Formula & System & Method & Remark & Adsorption energy, negative when adsorption is favourable [eV] \\
\hline
Hf(NMe2)4 adsorbed on β-Si3N4(10-10) with 4.5 NH2 and 4.5 NH per nm² & coverage 0.76 per nm², intact & HSE06-D3//r2SCAN+rVV10 & not checked against measurements & -1.26 \\